Crystal & System & Method & Remark & D(0 K) [eV] \\
\hline
gas-phase bond cleavage in GaOF⁻ yielding GaF + O⁻ & - & ωB97M-V//ωB97X-D3(BJ) & not checked against measurements & 2.92 \\
gas-phase dissociation In(tBu)3⁻ → In(tBu)2⁻ + tBu & - & ωB97M-V//ωB97X-D3(BJ) & not checked against measurements & 1.36 \\
gas-phase dissociation AgMe⁺ → Ag + CH3⁺ & - & ωB97M-V//ωB97X-D3(BJ) & not checked against measurements & 3.49 \\
the gas-phase dissociation CFClI⁺ → CFCl⁺ + I & - & ωB97M-V//ωB97X-D3(BJ) & not checked against measurements & 3.39 \\
Cl atom loss from gas-phase SiFClBr2⁻ to give SiFBr2⁻ & - & ωB97M-V//ωB97X-D3(BJ) & not checked against measurements & 2.65 \\
reaction IrBr2⁺(g) → IrBr⁺(g) + Br(g) & - & ωB97M-V//ωB97X-D3(BJ) & not checked against measurements; a ground state's spin is unsure & 2.42 \\
reaction RuF(CO)4⁺(g) → Ru(CO)4⁺(g) + F(g) & - & ωB97M-V//ωB97X-D3(BJ) & not checked against measurements & 3.27 \\
gas-phase dissociation InMe(OiPr)⁺ → InMe⁺ + OiPr & - & ωB97M-V//ωB97X-D3(BJ) & not checked against measurements & 2.95 \\
the gas-phase dissociation OiPr⁺ (rearranged) → MeCHO + CH3⁺ & parent molecule: isopropoxyl radical & ωB97M-V//ωB97X-D3(BJ) & not checked against measurements & 4.47 \\
gas-phase dissociation GaCl2(OMe)⁻ → GaCl(OMe)⁻ + Cl & - & ωB97M-V//ωB97X-D3(BJ) & not checked against measurements & 2.99 \\
gas-phase dissociation Mg(NH2)(OiPr)⁻ → Mg(NH2) + OiPr⁻ & - & ωB97M-V//ωB97X-D3(BJ) & not checked against measurements & 2.68 \\
loss of NH3 from gas-phase Ir(CO)(NH3)⁺ to form Ir(CO)⁺ & - & ωB97M-V//ωB97X-D3(BJ) & not checked against measurements & 2.81 \\